Relaxed structures from a DFT study of Ir(CH2CCH2) adsorbed on Ir(111) precovered with 5.8 N per nm²

They can include metastable forms and reference structures, such as a clean host or a free molecule. Learned potentials proposed many of the starting structures, and made any amorphous part.

A slab (C3H4Ir97N6), relaxed in rev-vdW-DF2 with the first 64 atoms held:
110
Lattice="10.9144 0 0 -5.4572 9.4522 0 0 0 30" pbc="T T F"
Ir 1.364 0.788 6
Ir 4.093 0.788 6
Ir 6.822 0.788 6
Ir 9.55 0.788 6
Ir 0 3.151 6
Ir 2.729 3.151 6
Ir 5.457 3.151 6
Ir 8.186 3.151 6
Ir -1.364 5.514 6
Ir 1.364 5.514 6
Ir 4.093 5.514 6
Ir 6.822 5.514 6
Ir -2.729 7.877 6
Ir 0 7.877 6
Ir 2.729 7.877 6
Ir 5.457 7.877 6
Ir 0 0 8.228
Ir 2.729 0 8.228
Ir 5.457 0 8.228
Ir 8.186 0 8.228
Ir -1.364 2.363 8.228
Ir 1.364 2.363 8.228
Ir 4.093 2.363 8.228
Ir 6.822 2.363 8.228
Ir -2.729 4.726 8.228
Ir 0 4.726 8.228
Ir 2.729 4.726 8.228
Ir 5.457 4.726 8.228
Ir -4.093 7.089 8.228
Ir -1.364 7.089 8.228
Ir 1.364 7.089 8.228
Ir 4.093 7.089 8.228
Ir 0 1.575 10.456
Ir 2.729 1.575 10.456
Ir 5.457 1.575 10.456
Ir 8.186 1.575 10.456
Ir -1.364 3.938 10.456
Ir 1.364 3.938 10.456
Ir 4.093 3.938 10.456
Ir 6.822 3.938 10.456
Ir -2.729 6.301 10.456
Ir 0 6.301 10.456
Ir 2.729 6.301 10.456
Ir 5.457 6.301 10.456
Ir -4.093 8.665 10.456
Ir -1.364 8.665 10.456
Ir 1.364 8.665 10.456
Ir 4.093 8.665 10.456
Ir 1.364 0.788 12.684
Ir 4.093 0.788 12.684
Ir 6.822 0.788 12.684
Ir 9.55 0.788 12.684
Ir 0 3.151 12.684
Ir 2.729 3.151 12.684
Ir 5.457 3.151 12.684
Ir 8.186 3.151 12.684
Ir -1.364 5.514 12.684
Ir 1.364 5.514 12.684
Ir 4.093 5.514 12.684
Ir 6.822 5.514 12.684
Ir -2.729 7.877 12.684
Ir 0 7.877 12.684
Ir 2.729 7.877 12.684
Ir 5.457 7.877 12.684
Ir 1.367 2.355 14.847
Ir 5.46 4.727 14.845
Ir -0.006 9.447 14.845
Ir 8.2 -0.001 14.888
Ir -1.356 2.358 14.912
Ir 4.103 2.362 14.921
Ir 6.815 2.377 14.934
Ir -0.002 4.722 14.912
Ir 2.738 4.73 14.923
Ir 8.182 4.726 14.85
Ir -1.359 7.08 14.909
Ir 1.361 7.091 14.868
Ir 4.085 7.077 14.93
Ir 6.82 7.073 14.913
Ir -5.448 9.45 14.863
Ir -2.726 9.446 14.923
Ir 2.772 1.568 17.15
Ir 8.208 1.568 17.058
Ir -1.357 3.913 17.133
Ir 1.374 3.906 17.128
Ir 4.091 3.924 17.145
Ir -2.678 6.341 17.148
Ir 5.432 6.299 17.148
Ir 1.39 8.727 17.068
Ir -0.03 1.567 17.243
Ir 5.46 1.571 17.151
Ir 0.04 6.216 17.168
Ir 2.693 6.321 17.22
Ir -4.066 8.586 17.171
Ir 4.059 8.625 17.152
Ir -1.407 8.654 17.176
Ir 6.838 3.88 17.258
N 1.467 2.368 18.325
N -2.628 4.786 18.324
N 5.376 4.774 18.328
N 5.453 9.307 18.313
N 5.447 0.006 18.436
N 1.375 6.38 18.69
Ir 0.48 7.85 19.41
H -2.324 6.389 20.558
C -0.55 7.386 21.125
C -1.701 6.777 21.366
C 0.631 8.036 21.532
H 0.605 9.085 21.847
H 1.47 7.458 21.934
H -2.051 6.637 22.393

A slab (C3H4Ir97N6), relaxed in rev-vdW-DF2 with the first 64 atoms held:
110
Lattice="10.9144 0 0 -5.4572 9.4522 0 0 0 30" pbc="T T F"
Ir 1.364 0.788 6
Ir 4.093 0.788 6
Ir 6.822 0.788 6
Ir 9.55 0.788 6
Ir 0 3.151 6
Ir 2.729 3.151 6
Ir 5.457 3.151 6
Ir 8.186 3.151 6
Ir -1.364 5.514 6
Ir 1.364 5.514 6
Ir 4.093 5.514 6
Ir 6.822 5.514 6
Ir -2.729 7.877 6
Ir 0 7.877 6
Ir 2.729 7.877 6
Ir 5.457 7.877 6
Ir 0 0 8.228
Ir 2.729 0 8.228
Ir 5.457 0 8.228
Ir 8.186 0 8.228
Ir -1.364 2.363 8.228
Ir 1.364 2.363 8.228
Ir 4.093 2.363 8.228
Ir 6.822 2.363 8.228
Ir -2.729 4.726 8.228
Ir 0 4.726 8.228
Ir 2.729 4.726 8.228
Ir 5.457 4.726 8.228
Ir -4.093 7.089 8.228
Ir -1.364 7.089 8.228
Ir 1.364 7.089 8.228
Ir 4.093 7.089 8.228
Ir 0 1.575 10.456
Ir 2.729 1.575 10.456
Ir 5.457 1.575 10.456
Ir 8.186 1.575 10.456
Ir -1.364 3.938 10.456
Ir 1.364 3.938 10.456
Ir 4.093 3.938 10.456
Ir 6.822 3.938 10.456
Ir -2.729 6.301 10.456
Ir 0 6.301 10.456
Ir 2.729 6.301 10.456
Ir 5.457 6.301 10.456
Ir -4.093 8.665 10.456
Ir -1.364 8.665 10.456
Ir 1.364 8.665 10.456
Ir 4.093 8.665 10.456
Ir 1.364 0.788 12.684
Ir 4.093 0.788 12.684
Ir 6.822 0.788 12.684
Ir 9.55 0.788 12.684
Ir 0 3.151 12.684
Ir 2.729 3.151 12.684
Ir 5.457 3.151 12.684
Ir 8.186 3.151 12.684
Ir -1.364 5.514 12.684
Ir 1.364 5.514 12.684
Ir 4.093 5.514 12.684
Ir 6.822 5.514 12.684
Ir -2.729 7.877 12.684
Ir 0 7.877 12.684
Ir 2.729 7.877 12.684
Ir 5.457 7.877 12.684
Ir 1.368 2.355 14.843
Ir 5.465 4.719 14.837
Ir 1.365 7.095 14.839
Ir 0.002 0.009 14.865
Ir 2.729 0.006 14.914
Ir 8.179 0.002 14.947
Ir 4.105 2.356 14.915
Ir 6.837 2.364 14.949
Ir 9.55 2.361 14.927
Ir -2.717 4.715 14.885
Ir 0.004 4.72 14.921
Ir 2.733 4.724 14.906
Ir -1.35 7.092 14.906
Ir 4.095 7.088 14.896
Ir 6.824 7.076 14.902
Ir 0.003 9.449 14.85
Ir 2.761 1.598 17.143
Ir 5.454 1.574 17.129
Ir 4.093 3.928 17.143
Ir 1.409 3.951 17.118
Ir 0.021 6.275 17.14
Ir 2.744 6.287 17.134
Ir 5.432 6.293 17.135
Ir -2.683 6.36 17.139
Ir 4.094 8.607 17.121
Ir -0.019 1.523 17.188
Ir 8.182 1.561 17.203
Ir -1.32 3.934 17.19
Ir 6.821 3.9 17.216
Ir -4.049 8.589 17.158
Ir -1.419 8.66 17.163
Ir 1.399 8.673 17.227
N 5.371 0.041 18.324
N -2.704 4.83 18.301
N 5.384 4.767 18.332
N 1.369 6.989 18.328
N 5.47 9.287 18.314
N 1.458 2.42 18.389
C 8.196 1.437 19.418
Ir -0.136 3.039 19.415
H 8.615 0.422 19.511
H 7.174 1.479 19.817
C 9.077 2.416 19.957
H -2.269 4.468 20.578
C -1.684 3.561 20.772
H -1.414 3.399 21.825

A slab (C3H4Ir97N6), relaxed in rev-vdW-DF2 with the first 64 atoms held:
110
Lattice="10.9144 0 0 -5.4572 9.4522 0 0 0 30" pbc="T T F"
Ir 1.364 0.788 6
Ir 4.093 0.788 6
Ir 6.822 0.788 6
Ir 9.55 0.788 6
Ir 0 3.151 6
Ir 2.729 3.151 6
Ir 5.457 3.151 6
Ir 8.186 3.151 6
Ir -1.364 5.514 6
Ir 1.364 5.514 6
Ir 4.093 5.514 6
Ir 6.822 5.514 6
Ir -2.729 7.877 6
Ir 0 7.877 6
Ir 2.729 7.877 6
Ir 5.457 7.877 6
Ir 0 0 8.228
Ir 2.729 0 8.228
Ir 5.457 0 8.228
Ir 8.186 0 8.228
Ir -1.364 2.363 8.228
Ir 1.364 2.363 8.228
Ir 4.093 2.363 8.228
Ir 6.822 2.363 8.228
Ir -2.729 4.726 8.228
Ir 0 4.726 8.228
Ir 2.729 4.726 8.228
Ir 5.457 4.726 8.228
Ir -4.093 7.089 8.228
Ir -1.364 7.089 8.228
Ir 1.364 7.089 8.228
Ir 4.093 7.089 8.228
Ir 0 1.575 10.456
Ir 2.729 1.575 10.456
Ir 5.457 1.575 10.456
Ir 8.186 1.575 10.456
Ir -1.364 3.938 10.456
Ir 1.364 3.938 10.456
Ir 4.093 3.938 10.456
Ir 6.822 3.938 10.456
Ir -2.729 6.301 10.456
Ir 0 6.301 10.456
Ir 2.729 6.301 10.456
Ir 5.457 6.301 10.456
Ir -4.093 8.665 10.456
Ir -1.364 8.665 10.456
Ir 1.364 8.665 10.456
Ir 4.093 8.665 10.456
Ir 1.364 0.788 12.684
Ir 4.093 0.788 12.684
Ir 6.822 0.788 12.684
Ir 9.55 0.788 12.684
Ir 0 3.151 12.684
Ir 2.729 3.151 12.684
Ir 5.457 3.151 12.684
Ir 8.186 3.151 12.684
Ir -1.364 5.514 12.684
Ir 1.364 5.514 12.684
Ir 4.093 5.514 12.684
Ir 6.822 5.514 12.684
Ir -2.729 7.877 12.684
Ir 0 7.877 12.684
Ir 2.729 7.877 12.684
Ir 5.457 7.877 12.684
Ir 1.368 2.356 14.842
Ir 5.469 4.725 14.838
Ir 1.364 7.092 14.839
Ir 0.009 -0.001 14.865
Ir -1.36 2.363 14.923
Ir 4.107 2.364 14.914
Ir -2.729 4.73 14.854
Ir 0.004 4.723 14.906
Ir 2.739 4.723 14.904
Ir -4.083 7.083 14.92
Ir -1.351 7.093 14.919
Ir 4.095 7.084 14.9
Ir -2.738 9.446 14.919
Ir -0.003 9.447 14.855
Ir 2.718 9.445 14.927
Ir 6.838 2.363 14.955
Ir 2.774 1.59 17.139
Ir 5.462 1.577 17.143
Ir 8.225 1.556 17.124
Ir -1.327 3.947 17.141
Ir 4.111 3.938 17.143
Ir 1.399 3.958 17.139
Ir 0.02 6.263 17.148
Ir 2.747 6.282 17.133
Ir 5.447 6.306 17.146
Ir 4.088 8.606 17.095
Ir 0.026 1.619 17.196
Ir 6.843 3.886 17.247
Ir -2.682 6.351 17.173
Ir -4.082 8.595 17.195
Ir -1.434 8.668 17.178
Ir 1.394 8.669 17.241
N 5.36 0.034 18.321
N 1.496 2.422 18.323
N -2.619 4.787 18.324
N 5.404 4.779 18.334
N 1.371 6.978 18.332
N 5.36 9.407 18.405
Ir 9.275 0.78 19.305
H 7.853 2.895 20.366
C 7.885 0.735 20.749
C 8.417 2.046 20.77
H 1.541 8.266 20.806
C 1.6 9.266 21.239
H 9.16 2.319 21.53
H 6.408 0.041 22.09

A slab (C3H4Ir97N6), relaxed in rev-vdW-DF2 with the first 64 atoms held:
110
Lattice="10.9144 0 0 -5.4572 9.4522 0 0 0 30" pbc="T T F"
Ir 1.364 0.788 6
Ir 4.093 0.788 6
Ir 6.822 0.788 6
Ir 9.55 0.788 6
Ir 0 3.151 6
Ir 2.729 3.151 6
Ir 5.457 3.151 6
Ir 8.186 3.151 6
Ir -1.364 5.514 6
Ir 1.364 5.514 6
Ir 4.093 5.514 6
Ir 6.822 5.514 6
Ir -2.729 7.877 6
Ir 0 7.877 6
Ir 2.729 7.877 6
Ir 5.457 7.877 6
Ir 0 0 8.228
Ir 2.729 0 8.228
Ir 5.457 0 8.228
Ir 8.186 0 8.228
Ir -1.364 2.363 8.228
Ir 1.364 2.363 8.228
Ir 4.093 2.363 8.228
Ir 6.822 2.363 8.228
Ir -2.729 4.726 8.228
Ir 0 4.726 8.228
Ir 2.729 4.726 8.228
Ir 5.457 4.726 8.228
Ir -4.093 7.089 8.228
Ir -1.364 7.089 8.228
Ir 1.364 7.089 8.228
Ir 4.093 7.089 8.228
Ir 0 1.575 10.456
Ir 2.729 1.575 10.456
Ir 5.457 1.575 10.456
Ir 8.186 1.575 10.456
Ir -1.364 3.938 10.456
Ir 1.364 3.938 10.456
Ir 4.093 3.938 10.456
Ir 6.822 3.938 10.456
Ir -2.729 6.301 10.456
Ir 0 6.301 10.456
Ir 2.729 6.301 10.456
Ir 5.457 6.301 10.456
Ir -4.093 8.665 10.456
Ir -1.364 8.665 10.456
Ir 1.364 8.665 10.456
Ir 4.093 8.665 10.456
Ir 1.364 0.788 12.684
Ir 4.093 0.788 12.684
Ir 6.822 0.788 12.684
Ir 9.55 0.788 12.684
Ir 0 3.151 12.684
Ir 2.729 3.151 12.684
Ir 5.457 3.151 12.684
Ir 8.186 3.151 12.684
Ir -1.364 5.514 12.684
Ir 1.364 5.514 12.684
Ir 4.093 5.514 12.684
Ir 6.822 5.514 12.684
Ir -2.729 7.877 12.684
Ir 0 7.877 12.684
Ir 2.729 7.877 12.684
Ir 5.457 7.877 12.684
Ir 6.814 7.087 14.84
Ir 2.74 0.013 14.918
Ir 5.464 0.025 14.882
Ir 8.188 0.004 14.896
Ir -1.35 2.37 14.907
Ir 1.368 2.364 14.864
Ir 4.096 2.369 14.87
Ir 6.821 2.363 14.856
Ir -2.729 4.729 14.896
Ir 0.009 4.731 14.861
Ir 2.722 4.712 14.932
Ir 5.463 4.725 14.942
Ir -1.366 7.092 14.913
Ir 1.374 7.085 14.917
Ir 4.101 7.084 14.854
Ir -5.449 9.439 14.901
Ir 6.88 3.928 17.139
Ir -1.375 3.96 17.138
Ir -2.723 6.279 17.138
Ir 2.735 6.267 17.143
Ir -1.372 8.638 17.103
Ir 1.407 8.625 17.092
Ir -4.061 8.664 17.132
Ir -0.014 1.507 17.152
Ir 2.739 1.52 17.222
Ir 8.267 1.558 17.152
Ir 4.102 3.915 17.152
Ir 1.363 3.962 17.243
Ir 5.458 6.237 17.236
Ir 0.004 6.364 17.236
Ir 4.08 8.709 17.155
Ir 5.488 1.507 17.302
N 1.283 2.294 18.347
N 6.976 2.406 18.337
N -4.005 7.131 18.318
N 4.009 7.144 18.314
N 4.097 2.455 18.385
N -0.112 4.755 18.353
Ir 0.03 8.484 19.113
H 0.042 5.494 20.685
C 0.042 7.594 20.917
C 0.042 8.991 21.154
H 6.424 0.054 21.441
C 0.049 6.345 21.369
H 4.578 0.051 21.455
H 0.06 6.142 22.444

A slab (C3H4Ir97N6), relaxed in rev-vdW-DF2 with the first 64 atoms held:
110
Lattice="10.9144 0 0 -5.4572 9.4522 0 0 0 30" pbc="T T F"
Ir 1.364 0.788 6
Ir 4.093 0.788 6
Ir 6.822 0.788 6
Ir 9.55 0.788 6
Ir 0 3.151 6
Ir 2.729 3.151 6
Ir 5.457 3.151 6
Ir 8.186 3.151 6
Ir -1.364 5.514 6
Ir 1.364 5.514 6
Ir 4.093 5.514 6
Ir 6.822 5.514 6
Ir -2.729 7.877 6
Ir 0 7.877 6
Ir 2.729 7.877 6
Ir 5.457 7.877 6
Ir 0 0 8.228
Ir 2.729 0 8.228
Ir 5.457 0 8.228
Ir 8.186 0 8.228
Ir -1.364 2.363 8.228
Ir 1.364 2.363 8.228
Ir 4.093 2.363 8.228
Ir 6.822 2.363 8.228
Ir -2.729 4.726 8.228
Ir 0 4.726 8.228
Ir 2.729 4.726 8.228
Ir 5.457 4.726 8.228
Ir -4.093 7.089 8.228
Ir -1.364 7.089 8.228
Ir 1.364 7.089 8.228
Ir 4.093 7.089 8.228
Ir 0 1.575 10.456
Ir 2.729 1.575 10.456
Ir 5.457 1.575 10.456
Ir 8.186 1.575 10.456
Ir -1.364 3.938 10.456
Ir 1.364 3.938 10.456
Ir 4.093 3.938 10.456
Ir 6.822 3.938 10.456
Ir -2.729 6.301 10.456
Ir 0 6.301 10.456
Ir 2.729 6.301 10.456
Ir 5.457 6.301 10.456
Ir -4.093 8.665 10.456
Ir -1.364 8.665 10.456
Ir 1.364 8.665 10.456
Ir 4.093 8.665 10.456
Ir 1.364 0.788 12.684
Ir 4.093 0.788 12.684
Ir 6.822 0.788 12.684
Ir 9.55 0.788 12.684
Ir 0 3.151 12.684
Ir 2.729 3.151 12.684
Ir 5.457 3.151 12.684
Ir 8.186 3.151 12.684
Ir -1.364 5.514 12.684
Ir 1.364 5.514 12.684
Ir 4.093 5.514 12.684
Ir 6.822 5.514 12.684
Ir -2.729 7.877 12.684
Ir 0 7.877 12.684
Ir 2.729 7.877 12.684
Ir 5.457 7.877 12.684
Ir 1.372 7.084 14.827
Ir 0.01 0.003 14.852
Ir 2.729 0.001 14.906
Ir 8.2 0.001 14.904
Ir -1.359 2.36 14.934
Ir 1.366 2.353 14.851
Ir 4.108 2.371 14.915
Ir 6.827 2.369 14.874
Ir 0.006 4.715 14.907
Ir 2.736 4.727 14.924
Ir 5.466 4.72 14.859
Ir 8.183 4.718 14.873
Ir -1.36 7.093 14.903
Ir 4.095 7.082 14.923
Ir 6.821 7.072 14.915
Ir 0.001 9.447 14.906
Ir 8.202 1.53 17.142
Ir -1.318 3.944 17.141
Ir 1.379 3.943 17.145
Ir 4.079 3.948 17.149
Ir 0.005 6.263 17.107
Ir 5.442 6.308 17.147
Ir 4.097 8.649 17.144
Ir -1.395 8.681 17.145
Ir 1.404 8.676 17.103
Ir 5.442 1.509 17.165
Ir -0.011 1.582 17.235
Ir 2.808 1.563 17.161
Ir -2.68 6.345 17.16
Ir 2.722 6.305 17.154
Ir -4.043 8.601 17.163
Ir 6.84 3.926 17.297
N 6.826 2.178 18.345
N 1.491 2.399 18.314
N -2.569 4.81 18.344
N 5.489 9.324 18.313
N 5.315 4.808 18.36
N 1.277 7.144 18.384
Ir -0.257 7.984 19.293
H 3.764 0.655 20.326
H -2.681 6.051 20.624
C -1.733 7.944 20.656
C -1.167 9.236 20.736
C -2.616 7.041 21.078
H 5.003 0.02 21.537
H -3.298 7.272 21.901
